crystal  space group  theory  remark  energy relative to the composition-weighted average of RuBi2 and RuPb2 in their Pnnm forms [meV per atom]
RuBiPb  Fdd2  SOGGA  doubtful: the cell and its end members may not have kept one structure  44.93
Ru4Bi7Pb  Cm  r²SCAN  doubtful: the cell and its end members may not have kept one structure  22.08